With HSE06-D3(BJ)//r2SCAN+rVV10, we obtain for the etch reaction NiCl2(s) + TMEDA(g) → NiCl2(TMEDA)(g) (TMEDA = tetramethylethylenediamine) of NiCl2 (bulk) (space group R-3m) (remark: only r2SCAN+rVV10 has a lab check's verdict) a total reaction energy per atom removed of 0.19 eV.